Calculations on the (112̄0) facet of SnGe₃ (R3̄) (10.3 Å film) with HSE yield a vacuum work function of 4.65 eV.

With HSE03, we obtain for a (110) film of Hf3RhCu2 (about 9 Å thick ({110} on the underlying cubic axes), with Ag for the outermost Cu) a vacuum work function of 4.22 eV.

With r2SCAN+rVV10, we obtain for the (101̄0) facet of TaNiGa (P6̄2m) (16.3 Å film) a vacuum work function of 4.36 eV.

Calculations on the (110) surface of CrSi (P4/nmm) (10.6 Å film) with HSE yield a vacuum work function of 4.71 eV. When CrSi (P213) is measured, the work function is 3.47 eV (298 K).

Calculations on the (100) facet of YGe (Pnma) (7.9 Å film) with r2SCAN+rVV10 yield a vacuum work function of 2.58 eV.

With GGA-PBEsol, we obtain for a (112̄0) slab of NiF₃ (about 10 Å thick, with H for the outermost F) a vacuum work function of 6.00 eV.

Calculations on the (101̄0) facet of Ti₂TaZn₆ (P6/mmm) (18.9 Å film) with HSE yield a vacuum work function of 4.59 eV.

With rVV10, we obtain for a sheet of VTeSe4 (P-1) (2 layers) a vacuum work function of 5.12 eV.

With GGA-PBEsol, we obtain for the (110) facet of Nb₃MoRu₂ (P4/mmm) (6.7 Å film) a vacuum work function of 4.60 eV.

Calculations on the (10-11) surface of Co2ZnSn4 (R-3m) (3.6 Å film) with r2SCAN+rVV10 yield a vacuum work function of 4.45 eV.

With GGA-PBEsol, we obtain for a 2D form of Pd₃NiSe₈ (C2/m) (2 layers) a vacuum work function of 5.03 eV.

Calculations on the (100) facet of BaAu₂ (I4₁/amd) (8.9 Å film) with GGA-PBEsol yield a vacuum work function of 3.11 eV.

With r²SCAN, we obtain for the (100) surface of rammelsbergite (NiAs2) (Pnnm) (11.8 Å film) a vacuum work function of 4.84 eV.

With HSE, we obtain for a niobium-for-platinum substitution (site 2 of 2) in a sheet of HfPt₃Se₈ (1 in 9) a vacuum work function of 4.81 eV.

With HISS, we obtain for the (101̄0) facet of MnFeAs (P6̄2m) (16.1 Å film) a vacuum work function of 4.15 eV.

With HISS, we obtain for the (100) facet of SrAg₃Ga (I4mm) (4.7 Å film) a vacuum work function of 3.39 eV.

With PBEsol+SOC, we obtain for a (0001) slab of Fe₂Co₃ (about 10 Å thick ({111} on the underlying cubic axes), with Ni for the outermost Fe) a vacuum work function of 5.07 eV.

Calculations on the (100) facet of Cu₂InFeSe₄ (I4̄2m) (14.1 Å film) with HSE (remark: doubtful: this k-mesh is coarse for a metal) yield a vacuum work function of 5.44 eV.

With GGA-PBEsol, we obtain for the (100) facet of Zr₆MoAg (C2/m) (9.3 Å film) a vacuum work function of 3.97 eV.

With r²SCAN, we obtain for the (110) facet of Zr₂CoGe (P2₁/m) (9.0 Å film) a vacuum work function of 4.46 eV.

With r2SCAN+D3(BJ), we obtain for the (010) surface of Ta4CN (C2/m) (7.7 Å film) a vacuum work function of 3.67 eV.

With DFT-LDA, we obtain for the (100) surface of CrRu2 (Pnma) (5.1 Å film) a vacuum work function of 4.72 eV.

With HSE, we obtain for the (11-20) surface of NiAgCu2 (R3m) (5.3 Å film) (remark: doubtful) a vacuum work function of 4.12 eV.

With BLYP, we obtain for the (110) facet of TaRuCoZn (F4̄3m) (12.7 Å film) a vacuum work function of 3.98 eV.